Calculated properties

Within rev-vdW-DF2, the saddle point for C migration into the Ir(111) surface (1.7 C atoms/nm², between its most stable site up to 2.15 Å deep and that 2.15 to 4.3 Å deep) is found to have a C local-mode frequency, lower of two normal to the migration path, host frozen of 909 cm^-1 and a C vib. freq. (fixed host, higher of 2 modes ⊥ to path) of 911 cm^-1.

Within rev-vdW-DF2, subsurface interstitial C under the Si-terminated IrSi(011) surface (axes b < a < c, 1.3 C atoms/nm², most stable site 2.15 to 4.3 Å deep) (remark: a whole plane shifted sideways, so it may depend on the slab's size) is found to have a lowest of the three C normal-mode frequencies in a rigid host of 385 cm^-1, a C local vibrational mode (LVM) frequency, middle of three, host frozen of 515 cm^-1 and a largest of the three carbon vibration frequencies in the rigid-lattice approximation of 791 cm^-1.

Within DFT (r2SCAN), an extra C atom in amorphous Ta4N5 (in one cell, at the highest saddle of the easiest endless path, with nearby atoms N 1.45, Ta 2.09, Ta 2.22, Ta 2.25, Ta 2.33 Å away) (remark: a learned potential made the glass; no mode is imaginary here, as the unstable one also moves the host) is found to have a lowest of the three normal-mode frequencies of carbon in a rigid host of 259 cm^-1, a vibrational wavenumber of C in the frozen host (intermediate of three modes) of 665 cm^-1 and a highest of the three local vibrational mode (LVM) frequencies of C in the frozen host of 832 cm^-1.

Si-terminated CoSi₂(111) with subsurface interstitial C (2.0 C atoms/nm², most stable site up to 2.58 Å deep) was studied in rev-vdW-DF2, where its lowest of the three C normal-mode frequencies in a rigid host equals 314 cm^-1, its C local vibrational mode (LVM) frequency, middle of three, host frozen equals 540 cm^-1 and its largest of the three carbon vibration frequencies in the rigid-lattice approximation equals 806 cm^-1.